Computed values

1. HfO(NO3)2 in P21/m: r2SCAN+rVV10 volume per atom 12.9 A^3/atom